Calculated properties

We ran r2SCAN meta-GGA on Sr<sub>2</sub>CaH<sub>6</sub> (space group No. 189) and found that its calculated band gap is 3.66 eV.

When Li<sub>3</sub>Mg<sub>2</sub>Mo<sub>3</sub>O<sub>8</sub> (space group No. 199) is calculated with r²SCAN+U, the energy gain ΔE of the lowest spin order identified, collinear or noncollinear, vs. the candidate's own order is 11.4 meV per magnetic atom, the frozen-geometry noncollinear (NCL) energy gain is 22.6 meV per magnetic atom, the energy lowering from the most stable collinear to a non-collinear spin structure is 0.0 meV per magnetic atom, the energy gain of noncoplanar order over the lowest coplanar or collinear state is 0.0 meV per magnetic atom, the stabilisation of the most favourable collinear or non-collinear magnetic structure with respect to FM is 213 meV per magnetic atom and the magnetisation μ₀M with spins free to rotate is 0.00 T.

We ran r²SCAN+U on CuBeO<sub>2</sub> (space group No. 131) and found that its stabilisation of the most favourable collinear or non-collinear magnetic structure with respect to FM is 11 meV per magnetic atom.

When Cr<sub>2</sub>NiIn (space group No. 11) is calculated with r2SCAN meta-GGA, the volume per atom is 14.7 Å³/atom.